First-principles data

When a Cl atom (in Cl5Si2; bonded to Si, and to Hf of the surface; one of 2 alike) of reacted Si2Cl6 (split into Cl5Si2 (on Hf and O) and Cl (on Hf)) on hydroxylated m-HfO₂(-111) with terminal and bridging OH coverages of 2.3 and 2.3 nm⁻² (coverage 0.76 per nm²) is calculated with r2SCAN on r2SCAN+rVV10 geometries (remark: other products may be lower), the Bader effective charge of chlorine in the ground state is -0.72 e, the QTAIM charge of Cl in the presence of the core hole, including the hole's charge is -0.01 e, the Bader electrons gained by the adsorbate upon core-hole creation (overestimates the charge transfer) is 0.18 and the spread of the Cl 2p3/2 initial-state shifts across like atoms (highest minus lowest) is 0.08 eV.
We ran r2SCAN on r2SCAN+rVV10 geometries on a Cl atom (in Cl2Si; bonded to Si) of reacted Si2Cl6 (split into Cl2Si (on Ir), Cl3Si (on Ir) and Cl (on Ir)) on bare Ir(111) surface (coverage 0.98 per nm²) (remark: other products may be lower) and found that its Bader effective charge of chlorine in the ground state is -0.73 e, its QTAIM charge of Cl in the presence of the core hole, including the hole's charge is -0.05 e and its Bader electrons gained by the adsorbate upon core-hole creation (overestimates the charge transfer) is 0.95.
When a Cl atom (in Cl3W; bonded to W, and to 2 Mo of the surface; Cl-W 2.68 Å, Cl-surface Mo 2.60 to 2.68 Å) of the adsorbed product of the step WCl4* → WCl3* + Cl* (earlier: WCl5 dissociates at its bond to Cl) on bare Mo(110) surface (coverage 0.89 per nm²) is calculated with r2SCAN on r2SCAN+rVV10 geometries (remark: the product may have lower forms), the Bader effective charge of chlorine in the ground state is -0.63 e, the QTAIM charge of Cl in the presence of the core hole, including the hole's charge is -0.09 e and the Bader electrons gained by the adsorbate upon core-hole creation (overestimates the charge transfer) is 0.68.
When a Cl atom (in ClF; bonded to F, and to Ru of the surface) of reacted ClF3 (split into ClF2 (on Ru) and F (on Ru)) on Ru(0001) with one fcc-bound H atom per top-layer Ru atom (coverage 0.99 per nm²) is calculated with r2SCAN on r2SCAN+rVV10 geometries (remark: other products may be lower), the Bader effective charge of chlorine in the ground state is 0.41 e, the QTAIM charge of Cl in the presence of the core hole, including the hole's charge is 0.47 e and the Bader electrons gained by the adsorbate upon core-hole creation (overestimates the charge transfer) is 0.89.
When a Cl atom (in Cl3HfOZn; bonded to Hf; one of 3 alike) of the adsorbed product of the step Zn-O-H* + HfCl4 → Zn-O-HfCl3* + HCl (earlier: ZnMe2 binds at O-H and loses Me as CH4, then H2O replaces the grafted group's Me with OH, releasing CH4) on (101)-oriented α-cristobalite SiO₂ with a single-silanol surface concentration of 4.9 × 10¹⁴ cm⁻² (coverage 0.61 per nm²) is calculated with r2SCAN on r2SCAN+rVV10 geometries (remark: the product may have lower forms), the Bader effective charge of chlorine in the ground state is -0.64 e, the QTAIM charge of Cl in the presence of the core hole, including the hole's charge is 0.10 e, the Bader electrons gained by the adsorbate upon core-hole creation (overestimates the charge transfer) is 0.06 and the spread of the Cl 2p3/2 initial-state shifts across like atoms (highest minus lowest) is 0.40 eV.
When a Cl atom (bonded to W; one of 3 alike) of intact adsorbed WCl6 on pristine RuAl (110) facet (coverage 1.00 per nm²) is calculated with r2SCAN on r2SCAN+rVV10 geometries (remark: at best metastable, as a reacted form is lower), the Bader effective charge of chlorine in the ground state is -0.46 e.
When a Cl atom (bonded to 3 Cu of the surface; one of 3 alike) of reacted SnCl4 (split into Cl2Sn (on Cu) and 2 × Cl (on Cu)) on bare Cu(111) surface (coverage 1.14 per nm²) is calculated with r2SCAN on r2SCAN+rVV10 geometries (remark: other products may be lower), the Bader effective charge of chlorine in the ground state is -0.55 e, the QTAIM charge of Cl in the presence of the core hole, including the hole's charge is -0.03 e, the Bader electrons gained by the adsorbate upon core-hole creation (overestimates the charge transfer) is 0.60 and the spread of the Cl 2p3/2 initial-state shifts across like atoms (highest minus lowest) is 0.28 eV.
When a Cl atom (bonded to Ge of the surface) of reacted SOCl2 (split into ClOS (on Si) and Cl (on Ge)) on Si0.5Ge0.5(100)-(2×1), with one H on each dimer atom (coverage 0.82 per nm²) is calculated with r2SCAN on r2SCAN+rVV10 geometries (remark: one random arrangement of the alloy; other products may be lower), the Bader effective charge of chlorine in the ground state is -0.54 e, the QTAIM charge of Cl in the presence of the core hole, including the hole's charge is 0.08 e and the Bader electrons gained by the adsorbate upon core-hole creation (overestimates the charge transfer) is 0.34.
When a Cl atom (bonded to Mo) of intact adsorbed MoCl5 on bare, unpassivated NiSi(010) (space group No. 62, Pnma setting, b shortest) (coverage 0.89 per nm²) is calculated with r2SCAN on r2SCAN+rVV10 geometries (remark: the thin slab distorts; the surface is metastable, as it has a lower form; partly dissociated, with a bond stretched by over 18%; at best metastable, as a reacted form is lower; a charge-transfer final state, so the main line may lie higher), the QTAIM charge of Cl in the presence of the core hole, including the hole's charge is 0.02 e and the Bader electrons gained by the adsorbate upon core-hole creation (overestimates the charge transfer) is 0.86.
When an additional Cl atom in a-Ru₅₀Ta₅₀ (in one cell, at the most stable site, with nearby atoms Ta 2.41, Ta 2.45, Ru 2.48, Ta 2.53, Ta 2.57, Ta 2.66 Å away) is calculated with r²SCAN (remark: a learned potential made the glass), the net Bader charge of the chlorine atom is -0.97 e, the Cl partial volume (approx.) is 15.9 Å³ and the maximum host-atom displacement d_max (found for tantalum) is 1.22 Å.
We ran r2SCAN on r2SCAN+rVV10 geometries on a Cl atom (bonded to 3 Co of the surface) of reacted HCl (split into Cl (on Co) and H (on Co)) on bare Co(0001) (coverage 1.19 per nm²) (remark: other products may be lower) and found that its Bader effective charge of chlorine in the ground state is -0.54 e, its QTAIM charge of Cl in the presence of the core hole, including the hole's charge is -0.05 e and its Bader electrons gained by the adsorbate upon core-hole creation (overestimates the charge transfer) is 0.50.
When a Cl atom (bonded to Si, and to Ti of the surface) of intact adsorbed SiMe3Cl on clean C54-TiSi₂(001) (coverage 0.64 per nm²) is calculated with r2SCAN on r2SCAN+rVV10 geometries (remark: the thin slab distorts; the surface is metastable, as it has a lower form; at best metastable, as a reacted form is lower), the Bader effective charge of chlorine in the ground state is -0.79 e, the QTAIM charge of Cl in the presence of the core hole, including the hole's charge is -0.14 e and the Bader electrons gained by the adsorbate upon core-hole creation (overestimates the charge transfer) is 0.37.